DFT results

Compound, Space group, System, Method, Remark, Energy of substitution [eV]
platinum palladium indium germanide (PtPd4InGe), No. 123, "aluminum replacing platinum, 1 in 4", PBEsol, -, -1.0
Ga5Al3P5As3, No. 1, "zinc replacing aluminum (next to 1 As, 1 Ga and 2 P), 1 in 6", vdW-DF3-opt1, doubtful: it includes the strain energy of another functional's geometry, 0.9
Ni2In-type MnCoGe, -, "iridium replacing cobalt, 1 in 12", HSE06, doubtful: it includes the strain energy of another functional's geometry, -0.8
Ba5InAl5, P-6m2, "Cd substituting for Al (4-fold site), 1 in 15", r²SCAN+D3(BJ)-ATM, "doubtful: the cells may differ in a second way, such as a distortion that only some of them made, so their differences needn't come from the stated change", 0.1
platinum silver selenide (Pt2AgSe4), No. 10, "chlorine replacing selenium (next to 1 Ag and 3 Pt), 1 in 16", r²SCAN, -, 0.6
HfZr2CN2, I4/mmm, "Si substituting for C, 1 in 5", r²SCAN, -, 3.9
LiAlSi, F-43m, "As substituting for Si, 1 in 16", HSE06, doubtful: it includes the strain energy of another functional's geometry, -0.4
Hf-Cr-Al compound Hf2Cr3Al, No. 166, "germanium replacing aluminum, 1 in 4", AM05, doubtful: it includes the strain energy of another functional's geometry, -0.8
ordered Hf0.25Zr0.75Bi, No. 59, "scandium replacing hafnium, 1 in 4", r²SCAN, doubtful: it includes the strain energy of another functional's geometry, -0.8
La5Cu2Bi, I4/mcm, "Pb substituting for Bi, 1 in 4", r²SCAN, -, 0.6
PdCo3SiGe3, No. 8, "copper replacing palladium, 1 in 4", HSE06, doubtful: it includes the strain energy of another functional's geometry, 1.1
Na-Au-Sn compound Na2AuSn3, No. 194, "indium replacing sodium (6-fold site), 1 in 8", PET-OMat-S (machine-learned potential), -, 0.8
Ag3AsSe4, P-43m, "Ge substituting for As, 1 in 4", optB86b-vdW, doubtful: it includes the strain energy of another functional's geometry, -0.9
Ba-Sr-Ga-Sn compound Ba2Sr3Ga5Sn, No. 187, "arsenic replacing tin, 1 in 4", PBEsol, doubtful, -0.5
D019 Fe3Ga, -, "ruthenium replacing iron, 1 in 18", PET-OMat-S (machine-learned potential), -, 0.2
TaW3S2Se6, No. 187, "antimony replacing selenium (site 1 of 3), 1 in 18", PET-OMAD-S (machine-learned potential), doubtful: it includes the strain energy of another functional's geometry, 1.7
cubic Laves phase PuPt2, -, "cobalt replacing platinum, 1 in 16", PBEsol, doubtful, 0.9
Fe-Pt-Ni compound FePt3Ni12, No. 69, "cobalt replacing nickel (next to 8 Ni and 4 Pt), 1 in 24", PET-OMat-S (machine-learned potential), -, 0.0
zirconium aluminum oxide (Zr3Al2O), No. 213, "chlorine replacing oxygen, 1 in 4", r²SCAN+D3(BJ)-ATM, -, 4.1
4H-zinc(II) sulfide, -, "germanium replacing zinc (site 2 of 2), 1 in 16", r²SCAN, -, 2.8
Y2Ru3CoSi4, P-4m2, "Ir substituting for Co, 1 in 4", HSE06, -, -1.8
ordered Mg0.25Zn0.75La, No. 47, "strontium replacing lanthanum (next to 6 La, 2 Mg and 6 Zn), 1 in 16", vdW-DF3-opt1, doubtful: it includes the strain energy of another functional's geometry, 0.3
L12 Ni3Fe, -, "germanium replacing iron, 1 in 8", r²SCAN+rVV10, -, -0.3
YAg7Al5, C2, "Si substituting for Al (next to 6 Ag and 4 Al), 1 in 10", SevenNet-0 (machine-learned potential), -, 0.6
niobium vanadium gallium carbide (Nb3VGa2C2), No. 156, "germanium replacing gallium (next to 6 Ga, 3 Nb and 3 V), 1 in 8", OFR2, doubtful: it includes the strain energy of another functional's geometry, 0.0
Ag-Cu compound Ag2Cu, No. 156, "indium replacing silver (site 6 of 6), 1 in 24", HSE06, -, -0.3
cubic double perovskite Ba2YMoO6, -, "tungsten replacing molybdenum, 1 in 4", PET-OMAD-S (machine-learned potential), -, -0.7
niobium iridium palladium silicide (Nb4IrPd3Si4), No. 6, "germanium replacing silicon (site 4 of 4), 1 in 8", r²SCAN, -, 0.8
niobium sulfide (Nb3S4), No. 176, "platinum replacing niobium, 1 in 12", rev-vdW-DF2, doubtful: it includes the strain energy of another functional's geometry, 2.9
barium copper oxide (BaCu3O4), No. 65, "magnesium replacing copper (site 1 of 2), 1 in 12", PBEsol, -, -3.2
cesium calcium manganese fluoride (Cs2CaMnF6), No. 225, "oxygen replacing fluorine, 1 in 18", r²SCAN+rVV10, -, 2.3
cadmium difluoride, No. 136, "gallium replacing cadmium, 1 in 8", r²SCAN+SOC, -, 0.1